{"formula": "Mn3PtN", "sg": "P-4m2", "case": "under biaxial strain of -3.6% in the (001) plane", "xc": "DFT (PBEsol)", "lattice strain perpendicular to the (001) planes [%]": 2.503}
{"formula": "PdAgNiIn", "sg": "P3m1", "xc": "optB86b-vdW", "atomic volume [Å3/atom]": 16.2}
{"formula": "HfSiO4", "sg": "Cmmm", "xc": "DFT (PBEsol)", "harmonic mean of the directional hole effective masses [mₑ]": 1.647}
{"formula": "TlNbS3", "sg": "Pnma", "xc": "LAK", "remark": "doubtful: it includes the strain energy of another functional's geometry", "ΔEf [eV/atom]": -0.96}
{"formula": "TaNb", "sg": "Cmmm", "case": "+0.75% shear strain between [010] and [001]", "xc": "SevenNet-l3i5 (machine-learned potential)", "strain energy Es [meV per atom]": 0.114, "stress in shear [GPa]": 0.258}
{"formula": "ZnPb4Se5", "sg": "I-4m2", "xc": "PET-OMAD-S (machine-learned potential)", "ΔEf [eV/atom]": -0.32}
{"formula": "TaNbC", "sg": "P-3m1", "case": "under biaxial strain of -0.75% in the (11-20) plane", "xc": "PET-OMat-S (machine-learned potential)", "remark": "without LO-TO splitting", "highest optical phonon frequency at Γ [cm-1]": 634}
{"formula": "ordered Sc0.8In0.2N", "sg": "C2/m", "xc": "DFT (PBEsol)", "ΔEf [eV/atom]": -1.63}